Computed values

- gas-phase dissociative ionization e⁻ + SnMe3(NH2) → SnMe2(NH2)⁺ + CH3 + 2 e⁻: B2GP-PLYP-D3(BJ)//ωB97X-D3(BJ) (remark: not checked against measurements) thermochemical onset at 0 K 8.95 eV
- zinc blende boron phosphide, interstitial Si atom (Siᵢ), uncharged: r²SCAN nearest-neighbor Si–B distance 1.89 Å, k_stretch(Si–B) for the nearest B 15.7 eV/Å², nearest-neighbor Si–P distance 2.06 Å, k_stretch(Si–P) for the nearest P 18.7 eV/Å², d(Si–B) for the 2nd–3rd nearest B atoms 2.24 Å, radial force constant kr between Si and each of the 2nd to 3rd closest neighbouring B atoms 3.2 eV/Å²
- the gas-phase dissociative electron attachment e⁻ + As(NCO)3 → As(NCO)2⁻ + NCO: B2GP-PLYP-D3(BJ)//ωB97X-D3(BJ) (remark: not checked against measurements) thermochemical onset at 0 K 1.45 eV
- aluminum (Fm-3m, No. 225), decohesion at a (111) layer of osmium atoms substituting for aluminum, 3.63 Os atoms/nm² (1 per 4 primitive surface cells), charge-neutral supercell, cleaved between atomic layers 2.30 Å apart: r²SCAN traction at a rigid opening displacement of 0.25 Å 13.9 GPa, traction at a rigid opening displacement of 0.45 Å 17.4 GPa, traction at a rigid opening displacement of 0.51 Å 17.6 GPa, traction at a rigid opening displacement of 0.65 Å 16.8 GPa, traction at a rigid opening displacement of 0.9 Å 13.4 GPa, traction at a rigid opening displacement of 1.4 Å 7.31 GPa
- an isolated pair of neutral Rh and I atoms, lowest electronic state found, spin-unrestricted: scalar-relativistic Hartree-Fock (remark: unlike r2SCAN's) difference between the numbers of majority- and minority-spin electrons at 0.35 Å 4, difference between the numbers of majority- and minority-spin electrons at 0.5 Å 2, difference between the numbers of majority- and minority-spin electrons at 0.7 Å 2
- amorphous InGaZnO4, O atom (neighbours In at 2.08 Å (which has 5 O), In at 2.12 Å (4 O), In at 2.38 Å (4 O); H at 2.25 Å; 2.16 Å from the defect) at an O vacancy holding one H (charge -1; as H on metal; the missing O was bonded to 3 In and 1 Ga; nearest metals In at 1.6 Å, In at 1.8 Å, In at 2.2 Å, Zn at 3.5 Å and Ga at 3.6 Å): LAK on r2SCAN geometries (remark: such values missed their lab check; a learned potential made the glass; metals trap two of the electrons, and in HSE06 such forms are almost never as stable as charge +1) NQCC C_Q for ¹⁷O 4.70 MHz, electric field gradient asymmetry parameter 0.34
- YIr₂Si₂ (I4/mmm, No. 139), single-crystalline, specularity parameter p = 0, average over crystal orientations: r2SCAN + a Boltzmann size-effect model (remark: not checked against measurements; its bulk resistivity comes from a calculation that missed its lab check) resistivity at 295 K for a film thickness of 5 nm 39.2 μΩ cm, resistivity at 295 K for a film thickness of 10 nm 30.1 μΩ cm, resistivity at 295 K for a film thickness of 20 nm 25.0 μΩ cm, resistivity at 295 K for a film thickness of 50 nm 22.0 μΩ cm
- non-crystalline Ga-Zn oxide of metal composition Ga:Zn = 5:1, Ga atom (with a share of the trapped electrons; neighbours O at 1.94, 1.96, 1.96 and 1.98 Å; nearest metal Ga at 2.58 Å; 1.76 Å from the defect) at an O vacancy (charge 0; the missing O was bonded to 2 Ga and 1 Zn; nearest metals Ga at 1.6 Å, Ga at 1.8 Å, Zn at 2.5 Å, Ga at 3.0 Å and Ga at 3.3 Å): HSE06 on r2SCAN geometries (remark: such values missed their lab check; a learned potential made the glass) ⁷¹Ga quadrupole coupling C_Q (eQV_zz/h) 20.0 MHz, electric field gradient asymmetry parameter 0.39
- beta-silicon nitride, As substituting for Si (As(Si)), charge 0, spin 1/2, about Cs symmetry, nucleus: As with 4 N at 1.84 to 1.93 Å, part of the defect and with the most spin: HSE06 (remark: this charge is never the stable one; the isotropic part lacks core polarization; in a test radical the isotropic part was over 25% off the all-electron value) ⁷⁵As isotropic hfcc 5068 MHz, b(⁷⁵As) (anisotropic hf term, A∥ = a + 2b) 53.7 MHz
- polar o-HfO₂ with 3.12% of the cations replaced by Ba and 1.56% of the O sites left vacant as compensation, (111) epitaxial film, biaxial strain of 0%, alloy modelled by one Hf₃₁BaO₆₃ SQS, spatially uniform switching by oxygen transit through the metal planes, via Pbcm: r2SCAN+rVV10 (remark: this method missed its lab check; real films switch at far lower fields) theoretical intrinsic coercivity from the steepest slope of the polarization-reversal path, forward 20.0 MV/cm, homogeneous-switching coercive field from the path's steepest slope, backward 18.2 MV/cm
- gaseous OsCl3⁻, quintet, anion of: osmium trichloride: B2GP-PLYP-D3(BJ)//ωB97X-D3(BJ) electronic energy difference (triplet minus quintet) 0.37 eV
- zinc blende Si₀.₅Ge₀.₅, interstitial Mn atom (Mnᵢ), ordered compound, not a random alloy, M_tot(q = +1) = 4 μB, M_tot(q = 0) = 3 μB: HSE06 (remark: the spin is unsure; such barriers missed their lab check, and real ones can be far lower) Marcus electron-capture barrier, q = +1 0.00 eV, ΔEb for h⁺ capture (Marcus), initial charge state 0 2.39 eV